We ran r²SCAN+rVV10 on BaAu₂S₂ in I4₁/amd, no. 141 (at a temperature of 300 K) and found that its median free path (heat carriers) is 9.2 nm, its median speed (heat carriers) is 1.1 km/s and its median lifetime (heat carriers) is 8.7 ps. We ran HSE06 with spin–orbit coupling on holes in Ti3GeO8 in C222 and found that its Seebeck coefficient at 600 K (doping 1e+18 per cm³) is 815 μV/K, its Seebeck coefficient at 600 K (doping 1e+19 per cm³) is 616 μV/K, its Seebeck coefficient at 600 K (doping 1e+20 per cm³) is 419 μV/K and its Seebeck coefficient at 600 K (doping 1e+21 per cm³) is 230 μV/K. We ran r2SCAN on Ag4Zn5 in I4/mmm and found that its resistivity at 300 K (a) is 5.8 μΩ cm and its resistivity at 300 K (c) is 5.2 μΩ cm. When CaGaAlSe₄ in P4/nbm, no. 125 is calculated with r²SCAN and r²SCAN+rVV10, the electronic permittivity is 5.80, the ionic permittivity is 5.19, the refractive index is 2.41, the birefringence is 0.208, the reflectance below the gap is 0.171 and the electronic polarisability is 25.4 Å³ per formula unit. When ZnAl₂Se₂S₂ in C2, no. 5 is calculated with r2SCAN (remark: signs depend on the cell's orientation), the electrons' part of the Pockels coefficient (r43) is 1.58 pm/V, the electrons' part of the Pockels coefficient (r32) is 1.55 pm/V, the electrons' part of the Pockels coefficient (r61) is -1.42 pm/V, the electrons' part of the Pockels coefficient (r12) is -1.43 pm/V, the electrons' part of the Pockels coefficient (r22) is -0.27 pm/V and the electrons' part of the Pockels coefficient (r41) is -0.13 pm/V. We ran r²SCAN with spin–orbit coupling on CB electrons in TiS₂ in P6₃mc, no. 186 (remark: The undoped crystal's own electrons and holes change the coefficient by 10 μV/K or more up to 10¹⁹ per cm³ at 300 K, up to 10²⁰ at 600 K and up to 10²¹ at 900 K, and the second set's often at heavier doping and lower temperature too. Those values, of which some even have their sign reversed, hang on the gap, and on giving electrons and holes the same relaxation time. r2SCAN usually makes a gap too narrow. HSE06 gives these bands a gap of 0.68 eV) and found that its Seebeck coefficient at 600 K (doping 1e+18 per cm³) is 80 μV/K, its Seebeck coefficient at 600 K (doping 1e+19 per cm³) is 24 μV/K, its Seebeck coefficient at 600 K (doping 1e+20 per cm³) is -277 μV/K and its Seebeck coefficient at 600 K (doping 1e+21 per cm³) is -168 μV/K. When Ba6Mn5O16 in Cmce is calculated with r²SCAN+U and HSE06, the static dielectric constant is 19. When hole transport in half-Heusler ScPdBi in F4̄3m, no. 216 is calculated with HSE06 with spin–orbit coupling, the Seebeck coefficient at 300 K (doping 1e+18 per cm³) is 351 μV/K, the Seebeck coefficient at 300 K (doping 1e+19 per cm³) is 231 μV/K and the Seebeck coefficient at 300 K (doping 1e+20 per cm³) is 81 μV/K. When BaSr₂Y₆O₁₂ in P6̄, no. 174 is calculated with r2SCAN (remark: signs depend on the cell's orientation), the second-harmonic coefficient (d22) is -0.18 pm/V and the second-harmonic coefficient (d11) is 0.17 pm/V. When hole transport in TaSb₂ in C2/m, no. 12 is calculated with r²SCAN with spin–orbit coupling (remark: The undoped crystal's own electrons and holes change the coefficient by 10 μV/K or more up to 10²⁰ per cm³ at 300 K, up to 10²¹ at 600 K and up to 10²¹ at 900 K, and the second set's often at heavier doping and lower temperature too. Those values, of which some even have their sign reversed, hang on the overlap, and on giving electrons and holes the same relaxation time. HSE06 gives these bands no gap), the Seebeck coefficient at 600 K (doping 1e+18 per cm³) is -23 μV/K, the Seebeck coefficient at 600 K (doping 1e+19 per cm³) is -22 μV/K, the Seebeck coefficient at 600 K (doping 1e+20 per cm³) is -13 μV/K and the Seebeck coefficient at 600 K (doping 1e+21 per cm³) is 37 μV/K. We ran r2SCAN on SmScSi in I4/mmm, no. 139 and found that its vibrational free energy (50 K) is 31 meV/atom, its vibrational free energy (100 K) is 27 meV/atom, its vibrational free energy (200 K) is 9 meV/atom, its vibrational free energy (298 K) is -21 meV/atom, its vibrational free energy (600 K) is -154 meV/atom and its vibrational free energy (1000 K) is -390 meV/atom. When NiPdGaF₆ in C2/c, no. 15 is calculated with r²SCAN+U, the rms displacement along one axis at 298 K (Ni) is 0.104 Å, the rms displacement along one axis at 298 K (Pd) is 0.112 Å, the rms displacement along one axis at 298 K (Ga) is 0.101 Å and the rms displacement along one axis at 298 K (F) is 0.126 Å. When Tl₂Au₂P₂Se₆ in C2/m, no. 12 is calculated with r²SCAN with spin–orbit coupling (remark: The undoped crystal's own electrons and holes change the coefficient by 10 μV/K or more up to 10¹⁸ per cm³ at 900 K, and the second set's often at heavier doping and lower temperature too. Those values hang on the gap, and on giving electrons and holes the same relaxation time. r2SCAN usually makes a gap too narrow. HSE06 gives these bands a gap of 1.55 eV), the undoped conductivity over relaxation time (best conducting, 600 K) is 0.00028 ×10¹⁸ per Ω m s, the undoped conductivity over relaxation time (best conducting, 900 K) is 0.019 ×10¹⁸ per Ω m s, the undoped conductivity over relaxation time (second, 600 K) is 0.00015 ×10¹⁸ per Ω m s, the undoped conductivity over relaxation time (second, 900 K) is 0.0091 ×10¹⁸ per Ω m s, the undoped conductivity over relaxation time (third, 600 K) is 0.00011 ×10¹⁸ per Ω m s and the undoped conductivity over relaxation time (third, 900 K) is 0.0071 ×10¹⁸ per Ω m s. We ran r²SCAN and r²SCAN+rVV10 on Dy(OH)₂Cl in P2₁/m, no. 11 and found that its static dielectric constant is 10. When YNb₃S₆ in P6₃/mcm, no. 193 is calculated with r2SCAN, the volume is 20 Å³/atom. We ran r2SCAN on MgV2O6 in C2/c and found that its nearest neighbours (V–O) is 1.64 Å and its nearest neighbours (Mg–O) is 2.05 Å. We ran r²SCAN+U on γ-CoV₂O₆ (at a temperature of 600 K) and found that its cubic forces at classical thermal displacements percent of harmonic is 21, its four phonon percent of heat carrying phonons scattering is 12 and its tunnelling percent of conductivity is 30. We ran r²SCAN+U and HSE06 on LuFe2O4 in Pm and found that its electronic permittivity is 6.92, its ionic permittivity is 22.2, its refractive index is 2.63, its birefringence is 1.179, its reflectance below the gap is 0.202 and its electronic polarisability is 12.4 Å³ per formula unit. We ran HSE06 with spin–orbit coupling on W₂MoTe₄Se₂ in P3m1, no. 156 and found that its undoped Seebeck coefficient (a, 300 K) is -189 μV/K, its undoped Seebeck coefficient (a, 600 K) is -129 μV/K and its undoped Seebeck coefficient (a, 900 K) is -123 μV/K. We ran r²SCAN+rVV10 on Ag₂ZnSiTe₄ in I4̄, no. 82 (at a temperature of 300 K) and found that its lattice thermal conductivity within one 100 nm grain (a) is 0.79 W/(m K), its lattice thermal conductivity within one 100 nm grain (b) is 0.79 W/(m K) and its lattice thermal conductivity within one 100 nm grain (c) is 0.65 W/(m K). We ran r²SCAN and HSE06 on CuFeS2 in I-42d and found that its highest polar longitudinal frequency is 400 cm-1. When TbCuPb in P6₃mc, no. 186 is calculated with HSE06, the undoped Seebeck coefficient with scattering by density of states (300 K) is 10 μV/K, the undoped Seebeck coefficient with scattering by density of states (600 K) is 25 μV/K and the undoped Seebeck coefficient with scattering by density of states (900 K) is 36 μV/K. We ran r²SCAN+rVV10 on NaAg₃HfSe₄ in P4̄3m, no. 215 (remark: without LO-TO splitting) and found that its highest zone-center phonon frequency is 240 cm-1. When KCrO2 in R-3m (at 600 K) is calculated with r²SCAN+U, the median free path (heat carriers) is 9.0 nm, the median speed (heat carriers) is 3.8 km/s and the median lifetime (heat carriers) is 2.7 ps.